Computed values

| Compound | Symmetry | Case | Functional | Remark | Result |
|---|---|---|---|---|---|
| monoclinic HfO₂ | P2₁/c, no. 14 | complex formed by substitutional Sr on the Hf site and Cu at an interstitial site, charge +2, spin 1/2, about C1 symmetry, nucleus: Sr with 7 O at 2.28 to 2.53 Å, part of the defect, 2.37 Å from the atom with the most spin | DD-PBE0 on HSE06 geometries | the isotropic part lacks core polarization | isotropic ⁸⁷Sr hyperfine coupling constant -17.7 MHz; ⁸⁷Sr anisotropic hyperfine coupling b (A∥ = a + 2b) -5.70 MHz |
| (101) surface of α-cristobalite SiO₂ with a single-silanol density of 4.9 nm⁻² | - | etch step (*O)3SiCl + H2O(g) → (*O)2SiCl(OH) + *OH (H2O breaking the Si-O back bond), 1.63 nm² surface cell | HSE06-D3(BJ)//r2SCAN+rVV10 | r2SCAN+rVV10 missed its lab check on barriers; a higher saddle may lie on the way | E_a (from the adsorbed state) 1.89 eV |